First-principles data

## α-cristobalite SiO2(101) with 4.9 single silanols per nm², etch step (*O)3Si(NH2) + HCl(g) → (*O)3SiCl + NH3(g) (HCl replacing NH2), 1.63 nm² cell
RPBE//r2SCAN+rVV10 results
remark: not checked against measurements; a lower adsorbed state, with the proton already passed, may exist
adsorption energy before reaction (negative if bound): -0.17 eV

## Si(100)-(2×1), with one F on each dimer atom, etch step (*Si)2(*SiF)SiF + HF(g) → (*Si)(*SiF)SiF2 + *SiH (HF breaking the Si-Si back bond; doped with P; P in place of a subsurface Si, two bonds from the site), 1.18 nm² cell
RPBE//r2SCAN+rVV10 results
remark: not checked against measurements; a state is metallic, and so sensitive to the k-mesh
adsorption energy before reaction (negative if bound): -0.01 eV
reaction energy (from the separated reactants to the product, at the best site found): -0.28 eV